Computed values

Crystal & Space group & Case & Theory & Remark & ²⁷Al isotropic hyperfine coupling constant [MHz] & Axial hyperfine coupling constant b of ²⁷Al with A∥ = a + 2b [MHz] \\
\hline
w-AlN & - & P-for-Al substitution, charge -1, spin 1/2, about Cs symmetry, nucleus: Al with 4 N at 1.87 to 1.94 Å, 3.09 Å from the atom with the most spin, mean of 2 alike & PBEsol on HSE06 geometries & this charge is never the stable one; the isotropic part lacks core polarization & 7.87 & 0.68 \\
diamond cubic Si & - & pair made of interstitial Fe and a substitutional Al dopant, charge 0, spin 3/2, about Cs symmetry, nucleus: Al with 4 Si at 2.38 to 2.49 Å and 1 Fe at 2.46 Å, part of the defect, 2.46 Å from the atom with the most spin & DD-PBE0 on HSE06 geometries & the isotropic part lacks core polarization & -4.87 & -1.20 \\
α-Al₂O₃ & #167 & Fe-for-Al substitution, charge +2, spin 3/2, about C3 symmetry, nucleus: Al with 6 O at 1.82 to 2.03 Å, 2.84 Å from the atom with the most spin, mean of 3 alike & hybrid DFT (HSE06) & the isotropic part lacks core polarization & 3.44 & 1.11 \\
quartz (SiO₂) & #154 & pair made of a N-for-O substitution and an Al-for-Si substitution, charge 0, spin 1, about C1 symmetry, nucleus: Al with 3 O at 1.69 to 1.70 Å and 1 N at 1.93 Å, part of the defect, 1.93 Å from the atom with the most spin & PBEsol on HSE06 geometries & the isotropic part lacks core polarization & -15.5 & 1.05 \\